DFT results

r2SCAN meta-GGA gives an O vacancy near the interface of SiO2 on Si3N4 (z = 4.1 Å into a-SiO2 (z = 0 at interface 2), bonding neighbors: 2 Si) (remark: one site in one model; a metastable level in HSE06; the same calculation in HSE06 missed its lab check) a defect level (+1/0) above E_V of a-Si3N4 of 1.39 eV.
HSE06 hybrid DFT predicts that an N vacancy in the near-interface region of Si3N4 on polar-face GaN (in GaN, 6.0 Å from interface 2 (GaN (000-1), N face, against Si3N4), 4 Ga neighbours) (remark: one site in one model; a metastable level; this method missed its lab check) has a defect level (+2/+1) above E_V of a-Si3N4 of 0.10 eV and an E_CBM(a-Si3N4) − ε(+2/+1) of 4.34 eV.